Computed values

| compound | space group | case | method | remark | substitution energy E_sub [eV] |
|---|---|---|---|---|---|
| orthorhombic W₃MoTe₈ | Pmm2 | bromine replacing tellurium (site 3 of 4), 1 in 16 | PBE+D3(BJ) | - | 0.25 |
| rhombohedral PdPtTe₂ | R3m | sulfur replacing tellurium (next to 3 Pd), 1 in 14 | PBE+D3(BJ) | - | 0.17 |
| In4P3As | P1 | Sn substituting for In (site 1 of 4), 1 in 16 | r²SCAN+rVV10 | doubtful: it includes the strain energy of another functional's geometry | 1.35 |
| orthorhombic TiMo₂TaS₈ | Pmm2 | phosphorus replacing sulfur (next to 1 Mo and 2 Ti), 1 in 32 | r²SCAN+D3(BJ) | - | 1.52 |
| Ge7Si | P3m1 | Bi substituting for Si, 1 in 4 | PBEsol | doubtful | 0.89 |
| gold (Au) | - | substitutional platinum, 1 in 27 | PBEsol | doubtful | -0.09 |
| tetragonal SrAuSi₃ | I4mm | palladium replacing gold, 1 in 5 | PET-MAD-S 1.6 (machine-learned potential) | - | -0.90 |
| β-SrSi2 | I41/amd | Ba substituting for Sr, 1 in 10 | r2SCAN | - | 0.17 |
| AlCu | R-3m | Ga substituting for Al, 1 in 16 | PBEsol | - | 0.16 |
| rhombohedral ZrSiC₂ | R3m | indium replacing silicon, 1 in 7 | LDA | doubtful: it includes the strain energy of another functional's geometry | 1.91 |
| monoclinic CSi₅ | C2/m | arsenic replacing carbon, 1 in 6 | r2SCAN | - | -0.79 |
| rhombohedral In₂Al₃P₄As | R3m | magnesium replacing indium (next to 4 P), 1 in 8 | PBEsol | - | 0.22 |